{"formula": "TaSnC2", "sg": "P-4m2", "xc": "MACE-MPA-0 (machine-learned potential)", "remark": "without LO-TO splitting", "maximum zone-center phonon frequency (no LO-TO splitting) [cm⁻¹]": 500}
{"formula": "PtNi3Si4", "sg": "Amm2", "xc": "PBEsol", "formation energy per atom [eV atom⁻¹]": -0.56}
{"formula": "VSnS2Se2", "sg": "P3m1", "case": "(0001)-plane biaxial strain: +1.6%, cell clamped out of plane", "xc": "PBE+D3(BJ)", "magnetization M [μB/atom]": 0.17}
{"formula": "HfSSe", "sg": "P3m1", "xc": "LDA", "elastic modulus C33 [GPa]": 55.80, "elastic modulus C44 [GPa]": 16.82, "Poisson's ratio (Voigt–Reuss–Hill average)": 0.210}
{"formula": "CrFeBi2", "sg": "P-3m1", "xc": "optB88-vdW", "computed energy gap [eV]": 0.00}
{"formula": "Ga3P2Sb", "sg": "P2/m", "xc": "LDA", "D(E) averaged from about 0.4 eV below to about 0.4 eV above E_F [states/eV per atom]": 0.477}
{"formula": "TaSnSe4", "case": "two-dimensional crystal", "xc": "r2SCAN", "work function Φ [eV]": 5.36}
{"formula": "RuCoPtIr", "sg": "P4mm", "case": "lattice fixed to that of RuCoPtNi", "xc": "r2SCAN+rVV10", "remark": "doubtful", "magnetization M [μB/atom]": 0.46}